Computed values

Task: estimate the ωB97M-V//ωB97X-D3(BJ) result for the gas-phase dissociative ionization e⁻ + TiCp(OMe)3 → TiCp(OMe)2⁺ + OCH3 + 2 e⁻ (remark: not checked against measurements).
Answer: thermochemical reaction threshold ΔE(0 K) 9.87 eV

Q: What does r2SCAN give for a W atom occupying a Hf lattice site in ordered Hf0.5Zr0.5O2 (Pc, no. 7) (total magnetic moment 2 μB for q = -2 and 1 μB for q = -3) (remark: one charge is never the lowest (negative U); this method missed its lab check)?
A: The (2-/3-) level relative to the valence band maximum is 4.13 eV and the (2-/3-) level's depth below the conduction band minimum is 0.34 eV.

Task: estimate the HSE06-D3(BJ)//r²SCAN+rVV10 with a ωB97M-V cluster correction result for the reaction Si-H* + InMe3 → Si-InMe2* + CH4 (ligand exchange on a hydrogen-ended surface) on Si(111) with each surface Si atom capped by one hydrogen atom (periodic cell with a 1.15 nm² cross section) (remark: not checked against measurements).
Answer: barrier height ΔE‡ referenced to the adsorbed reactant state 1.43 eV, transition-state energy relative to the separated reactants 0.93 eV, activation barrier for the reverse reaction, starting from the adsorbed products 2.36 eV and overall barrier for reaction and desorption, taken as the largest uphill energy difference from any earlier to any later state 1.43 eV

Q: What does optB88-vdW//r²SCAN+rVV10 give for bis(ethylcyclopentadienyl)ruthenium adsorbed on a full inhibitor layer of (dimethylamino)trimethylsilane (bound by SiMe3(NMe2) → SiC5H14N* + ½ H2; 2.0 per nm²), less one molecule per cell, on Mo (110), bare (lateral cell area: 1.54 nm²) (remark: not checked against measurements)?
A: The non-dissociative adsorption energy (negative if bound) is -2.69 eV.